Simulation summary

formula & case & theory & remark & maximum E$_{recoil}$ over all O atoms of the slab [eV] & maximum E$_{recoil}$ over all Hf atoms of the slab [eV] & maximum E$_{recoil}$ over all Cl atoms of the slab [eV] \\
\hline
chlorinated monoclinic HfO$_2$($\bar{1}$11) with 2.3 terminal Cl per nm² and 6.9 bridging Cl per nm² & one impact of a neutral 25 eV Ar atom, incident along the surface normal, impact point 0.1 Å from the centre of the widest gap among the topmost atoms, path 0.14 Å from O at 0.6 Å below the top and 1.89 Å from Hf at 0.1 Å below the top, substrate at 0 K & r²SCAN molecular dynamics & the total energy wasn't well conserved; one trajectory, not a mean & 7.75 & 1.84 & 1.26 \\